First-principles data

[DFT (r2SCAN)] In2Ga2Al3N7 in R3m, neutral N vacancy (site 4 of 7), 42-atom cell, from the pure elements: formation energy = 1.98 eV